In2Ga2PAs3 (R3m) by MACE-MPA-0 (machine-learned potential) => heat of formation -0.3 eV/atom
Na3OCl (Pm-3m), +1% biaxial strain in the (111) plane by HSE06@PBE => calculated energy band gap 3.6 eV
TiTaRu2 (P4/mmm), ε_[001] = +2%, uniaxial by PET-OMat-S (machine-learned potential) (remark: without LO-TO splitting) => highest phonon wavenumber at q = 0 (without LO–TO splitting) 268 cm⁻¹
NaNO2 (Imm2), +1.6% uniaxial strain along [010] by CHGNet 0.3.0 (machine-learned potential) (remark: without LO-TO splitting) => highest phonon wavenumber at q = 0 (without LO–TO splitting) 1265 cm⁻¹ [measured: unstrained NaNO2 (ferroelectric, Imm2): highest zone-centre phonon = 1320 cm⁻¹ (298 K, nu1 internal mode, A1; only TO frequencies listed)]